Task: estimate the r²SCAN result for rhombohedral NaInO$_2$ (sodium indate) in R$\bar{3}$m (evaluated at temperature T = 300 K).
Answer: κ$_{lat}$ (a axis) 14 W/m-K, κ$_L$ along b 14 W/m-K and lattice thermal conductivity along [001] 5.4 W/m-K

Q: What does r²SCAN+rVV10 and r²SCAN give for monoclinic AgC$_5$O$_3$NH$_4$S in C2?
A: The strongest IR peak position is 1179 1/cm, the maximum IR mode intensity is 660 km/mol, the total IR intensity is 2913 km/mol and the maximum polar-mode LO frequency ω$_{LO}$ is 3214 1/cm.

Task: estimate the r²SCAN + spin-orbit coupling result for electrons in ZrP2 in Pnma (remark: The undoped crystal's own electrons and holes change the coefficient by 10 μV/K or more up to 10²¹ per cm³ at 300 K, up to 10²¹ at 600 K and up to 10²¹ at 900 K, and the second set's often at heavier doping and lower temperature too. Those values hang on the overlap, and on giving electrons and holes the same relaxation time. r2SCAN can close a real gap. HSE06 gives these bands no gap).
Answer: thermoelectric power at 900 K and a carrier density of 1e+18 cm⁻³ -14 μV/K, thermoelectric power at 900 K and a carrier density of 1e+19 cm⁻³ -14 μV/K, thermoelectric power at 900 K and a carrier density of 1e+20 cm⁻³ -16 μV/K and thermoelectric power at 900 K and a carrier density of 1e+21 cm⁻³ -28 μV/K

Task: estimate the HSE06 + spin-orbit coupling result for negative charge carriers (e⁻) in trigonal Mg$_3$Sb$_2$ (trimagnesium diantimonide) in P$\bar{3}$m1.
Answer: thermoelectric power at 600 K and a carrier density of 1e+18 cm⁻³ -501 μV/K, thermoelectric power at 600 K and a carrier density of 1e+19 cm⁻³ -378 μV/K, thermoelectric power at 600 K and a carrier density of 1e+20 cm⁻³ -196 μV/K and thermoelectric power at 600 K and a carrier density of 1e+21 cm⁻³ -70 μV/K

Task: estimate the r²SCAN result for monoclinic RuAsP in P2/m.
Answer: average phonon frequency of the Ru atoms 216 1/cm, average phonon frequency of the As atoms 226 1/cm and average phonon frequency of the P atoms 318 1/cm

Task: estimate the HSE06 + spin-orbit coupling result for negative charge carriers (e⁻) in tetragonal CuCd$_2$GaTe$_4$ in I$\bar{4}$2m.
Answer: maximum PF/τ at 300 K 3.5 ×10¹⁰ W/(m K² s), maximum PF/τ at 600 K 12 ×10¹⁰ W/(m K² s) and maximum PF/τ at 900 K 24 ×10¹⁰ W/(m K² s)

Q: What does r²SCAN give for rhombohedral CaZrO$_3$ (calcium zirconium trioxide) in R3c?
A: The maximum thickness-shear electromechanical coupling coefficient k² is 9.5 %, the maximum e$_{31}$,f is 1.05 C/m² and the largest energy harvesting figure of merit e$_{31}$,f²/ε is 5.2 GPa.

Q: What does r²SCAN and HSE06 give for rhombohedral Sr$_3$Gd$_4$O$_9$ in R3?
A: The maximum thickness-shear electromechanical coupling coefficient k² is 1.3 %, the maximum e$_{31}$,f is 0.31 C/m² and the largest energy harvesting figure of merit e$_{31}$,f²/ε is 0.6 GPa.